First-principles data

| crystal | case | method | remark | BDE_298 [kJ/mol] |
|---|---|---|---|---|
| gas-phase reaction SiCl2(NCMe) → SiCl2 + MeCN | NCMe: acetonitrile | r²SCAN-D4//PBE0-D3(BJ) | not checked against measurements | 50.5 |
| the gas-phase reaction Ge(nPr)4 → Ge(nPr)3 + nPr | - | r²SCAN-D4//PBE0-D3(BJ) | - | 293.8 |